{"compound": "hexagonal Co2 Y1", "space_group": "P6/mmm, hexagonal", "method": "r²SCAN", "Vzz at the Y nucleus [×10²¹ V/m²]": -4.37, "EFG asymmetry (Y)": 0.00, "Vzz at the Co nucleus [×10²¹ V/m²]": 2.96, "EFG asymmetry (Co)": 0.00, "magnitude of the Co quadrupole coupling constant [MHz]": 30.1, "frequency of the uppermost Co NQR line [MHz]": 6.44}
{"compound": "tetragonal ordered Ca3Ga0.5Al0.5", "space_group": "I4/mmm, tetragonal", "method": "r²SCAN", "shear modulus μ [GPa]": 17.1, "tensile modulus [GPa]": 41.7, "Poisson's ratio ν": 0.22, "mass per unit volume [g cm⁻³]": 2.07, "B [GPa]": 24.7, "elastic anisotropy index Aᵁ": 0.68}